DFT results

The reaction CH4(g) + H* → CH3* + H2(g) (exchange with a surface group; the two bonds swap partners) at a surface Si atom at a step's edge on H-terminated 4H-SiC(000-1) with bilayer steps (2.62 nm² slab cell) was studied in ωB97M-V//r2SCAN+rVV10 with a CCSD(T) cluster correction (remark: not checked against measurements), where its energy barrier measured from the adsorbed state equals 3.85 eV, its ETS − E(separated reactants) equals 3.67 eV, its reverse barrier height with respect to the products in their adsorbed state equals 3.37 eV and its effective energy barrier including the desorption step (largest climb from any state to any later state) equals 3.85 eV.
Within B3LYP-D4/C-PCM, the second transition state in the aqueous cleavage of the Si-N bond of Si(NHSiH3)(OH)2-NHSiH3 (a cluster model of silicon nitride) by HF with H3O⁺ (3 further explicit waters, etchant at 1 mol/L, its parts already together, associative path; at this point: H transfer) is found to have a silicon–nitrogen separation along the bond to the leaving group of 1.808 angstrom and an imaginary frequency magnitude of 976 cm-1.
Within ωB97M-V//ωB97X-D3(BJ), the prereactive complex in the gas-phase abstraction reaction of Al(CH3)2Cl with SiH3 forming Al(CH3)2 and SiH3Cl (spin-1/2 state) (remark: not checked against measurements) is found to have an enthalpy relative to the separated reactants at 298 K of -23.2 kJ/mol.
Within rev-vdW-DF2//r2SCAN+rVV10, (1,3-cyclohexadiene)(p-cymene)ruthenium adsorbed on a full inhibitor layer of acetic acid (bound by AcOH + OH* → C2H3O2* + H2O; 3.4 per nm²), less one molecule per cell, on amorphous SiO2 with 4.1 OH per nm² (1.45 nm² cell) (remark: not checked against measurements; one patch of a glass that a learned potential made; the slab has a lower form) is found to have a molecular adsorption energy, E(surface + molecule) − E(surface) − E(molecule) of -0.84 eV.
Ru on Ti's site in TiAl3 (I4/mmm) was studied in RPBE on r2SCAN geometries (remark: not checked against measurements), where its dissolution energy of Ru with elemental bulk Ru and Ti as reference states equals 0.08 eV.
N adatom layer on the (10-11) face of ruthenium (simulation cell of 0.93 nm² in the surface plane) was studied in r2SCAN+rVV10//rev-vdW-DF2 (remark: the surface itself rearranges), where its E_f per adsorbate at 15.1 nm⁻² (average, referenced to N2(g)) equals -0.03 eV and its E_f per adsorbate at 16.2 nm⁻² (average, referenced to N2(g)) equals 0.09 eV.
aqueous-phase [Zn(C3H3NS)(H2O)5]2+ (octahedral, singlet, ligand bound by 1 ring N; ligand, in any protonation state: thiazole) was studied in B3LYP-D4/C-PCM with no outer waters, where its bond length d(Zn–N) to the ligand's ring donor atom equals 2.087 angstrom and its r(Zn–O_water) equals 2.151 angstrom.
w-Ga0.75Sc0.25N:Al with Al at 25% of cation sites (stress-free, one Ga24Sc12Al12N48 SQS, homogeneous ferroelectric reversal along the path through the layered-hexagonal nonpolar reference) was studied in r2SCAN meta-GGA, where its Psp (half the switching charge along c) equals 120.3 μC cm⁻².